First-principles data

crystal; system; theory; remark; segregation energy ΔE_seg from a bulk Mo substitutional site (negative if bound) [eV]
Be at the Mo Σ3 (112) symmetric tilt GB with [1-10] tilt axis (bcc); substituting for Mo 1.4 Å from the boundary plane, one solute atom per 0.73 nm²; r²SCAN; this method missed its lab check; -0.18